DFT results

DFT-PBEsol gives monoclinic La<sub>6</sub>AsP<sub>3</sub>Se<sub>2</sub> (space group C2, #5) a cell volume per atom of 27.2 Å³/atom.

DFT-r2SCAN gives tetragonal ZrNb<sub>2</sub>Mg<sub>2</sub> (space group I4/mmm, #139) (remark: without LO-TO splitting) a highest Γ-point phonon frequency of 249 1/cm.

MACE-MPA-0 (machine-learned potential) predicts that rhombohedral In<sub>2</sub>Zn<sub>2</sub>O<sub>5</sub> (space group R3m, #160) has a lowest optical-branch frequency at the BZ center (negative for an imaginary mode) of 59.28 1/cm.

DFT-PBEsol predicts that GdTeSe2O (space group P4/nmm) (+2.4% shear strain between [100] and [001]) has a density of states within about 0.2 eV of the Fermi energy of 0.141 states/eV per atom, a spin polarisation in the vicinity of the Fermi level of 0.44 %, a maximum local spin moment of 6.854 μ_B, a strain-induced change in total energy of 0.684 meV per atom and a shear stress of 0.428 GPa.